Simulation summary

DFT-r2SCAN predicts that CoCuAl2 in P4/mmm has a density of states within about 0.2 eV of the Fermi energy of 0.291 states/eV per atom, an average electron speed at the Fermi level of 7.255 10⁵ m/s, a spin polarization near the Fermi level of -11.07 % and a max. atomic spin moment m_s of 0.839 μ_B.
DFT-PBE gives Mn₃O₄ (manganese(II,III) oxide) in I4₁/amd (remark: not the ground state) a unit-cell parameter a of 5.814 angstrom and a cell length c of 9.639 angstrom. Measurements on it find a = 5.762, c = 9.47 Å (hausmannite).
DFT (LDA) gives the (100) surface of Ni2GaAs in Pmn21 (6.9 Å film) a theoretical band gap E_g of 0.0 eV.
PET-OMat-S+D3(BJ) (machine-learned potential) gives Hf₂ZrS₂Se₄ in P3m1 an E_form of -1.5 eV atom⁻¹.
PET-OMAD-S (machine-learned potential) predicts that PtNiSi₂ (1 0 0) in Pmn2₁ (7.0-Å-thick slab) has a surface formation energy of 1.8 J/m².
DFT-r2SCAN gives Ag4SeSO8 in F222 a directionally averaged hole effective mass (harmonic mean) of 1.444 m₀ and a mixing enthalpy with respect to Fddd Ag₂SO₄ and Fddd Ag₂SeO₄ of 2.227 meV per atom.
Buckingham (force field) predicts that columbite titanium dioxide (0 1 0) (11.0-Å-thick slab) has a surface formation energy of 1.8 J/m². Experiment gives TiO2 (rutile, P42/mnm) a mean surface energy of 2.2 J/m² (calorimetry).
PBE+rVV10L predicts that a neutral Se vacancy in Ga2SeS in P-6m2 (32-atom cell) has a theoretical maximum bandgap in the neighbourhood of the Fermi energy of 0.435 eV and a theoretical HOMO-LUMO gap of 0.435 eV.
PET-OMat-S (machine-learned potential) predicts that α-zinc chloride (1 1 0) (7.8-Å-thick slab) has a surface formation energy of 0.2 J/m².
MACE-MPA-0 (machine-learned potential) gives Y3C2I in P-3m1 a V/N of 21 A^3/atom.
HSE03 gives Fe substituting for Co (site 2 of 3) in Li4Co3OF8 in Cm (1 in 9) a theoretical HOMO-LUMO gap of 2.281 eV, a cell spin magnetic moment of 28 μ_B and a max. atomic spin moment m_s of 3.438 μ_B.
DFT-PBEsol predicts that a neutral Ni-on-Fe antisite in NiFe in R-3m (32-atom cell) has a density of states within about 0.4 eV of the Fermi energy of 1.011 states/eV per atom, a spin polarization near the Fermi level of -49.63 %, a cell spin magnetic moment of 49.9 μ_B and a max. atomic spin moment m_s of 2.555 μ_B.
DFT-PBE predicts that the (11-20) surface of Ga2PAs in P3m1 (9.8 Å film) (remark: doubtful: it includes the strain energy of another functional's geometry) has a surface formation energy of 0.5 J/m².
DFT-r2SCAN gives the (101) surface of PdPb2 in I4/mcm (8.9 Å film) a density of states within about 0.2 eV of the Fermi energy of 0.521 states/eV per atom.
DFT-PBEsol gives a neutral Sn vacancy (VSn) in AuMnSn in F-43m (24-atom host supercell) (remark: doubtful) a spin polarization near the Fermi level of 8.67 % and a cell spin magnetic moment of 32.85 μ_B.
PBE+D3 gives the (110) surface of SrZn2Ag in P4/mmm (7.3 Å film) a workfunction of 3.0 eV.